First-principles data

Task: estimate the r2SCAN + T-matrix and Boltzmann transport result for substitutional B on the O site (BO) in c-In2O3 (BTE-RTA, T = 300 K, n_def = 1 × 10^20 cm^-3, charge q = +5, B relaxed into a vacancy–B_i-like complex, phonon–electron scattering omitted) (remark: this method missed its lab check on dopants that give free carriers; the defect's scattering is probably a little low).
Answer: frequency at which the cumulative κ_L reaches 50% of its total 1.2 THz and phonon mean free path (MFP) at which cumulative κ reaches 50% of the total 160 nm

Q: What does HSE06 at r2SCAN's lattice give for the C–Y complex (CAl–YAl) in corundum (Al2O3) (C1 geometry, q = +2)?
A: The interatomic distance d_C–O from the defect C, averaged over 3 adjacent O atoms is 1.288 Å.